{"formula": "diamond cubic Si", "sg": "Fd-3m", "case": "Sn on Si's site next to interstitial C, charge +1, spin 1/2, about Cs symmetry, nucleus: C with 3 Si at 1.78 to 1.83 Å, part of the defect and with the most spin", "xc": "PBEsol on HSE06 geometries", "remark": "sensitive to the k-mesh", "local spin population from Voronoi analysis [electrons]": 0.184}
{"formula": "4H-SiC", "sg": "P6_3mc", "case": "H_i-As_Si, 4H polytype, charge +1, spin 1/2, on the quasi-cubic site of Si, about Cs symmetry, nucleus: Si with 4 C at 1.87 to 1.89 Å, 3.04 Å from the atom with the most spin, mean of 2 alike", "xc": "r2SCAN on HSE06 geometries", "remark": "this charge is never the stable one", "local spin population from Voronoi analysis [electrons]": 0.018}